Simulation summary

1. ScSbTe₃, sheet, parallel-stacked bilayer, Te on top of Sb: LDA bilayer binding energy 0.280 J/m^2